DFT results

compound	system	functional	remark	change in the electrostatic potential rise from the vacuum below to the vacuum above [mV]	reversible 2D polarisation P⊥ (half the absolute change in perpendicular dipole moment per unit area) [pC/m]
parallel bilayer of ZrS2 on H-MoTe2 sliding from AbA BcA to AbA CaB stacking	sites lettered from the bottom, anions in capitals, strained to a common lattice	optB86b-vdW	not checked against measurements; rough, as the gap is nearly or fully closed	23.1	0.102
antiparallel bilayer of HfS2 on H-MoTe2 sliding from AbA BaC to AbA CbA stacking	sites lettered from the bottom, anions in capitals, strained to a common lattice	optB86b-vdW	not checked against measurements; rough, as the gap is nearly or fully closed	-30.1	0.133
0°-aligned MoS2 bilayer undergoing interlayer slip from AbA-BcB to AbA-CaC stacking	under a vertical pressure of 8 GPa, sites lettered from the bottom, anions in capitals	HSE06-D3(BJ) on r²SCAN+rVV10 geometries	not checked against measurements	270.8	1.199
an antiparallel bilayer of CdI2-type ZnCl2 on H-MoTe2 sliding from AbA BaC to AbA CbA stacking	sites lettered from the bottom, anions in capitals, strained to a common lattice	HSE06-D3(BJ) on r²SCAN+rVV10 geometries	not checked against measurements	16.8	0.074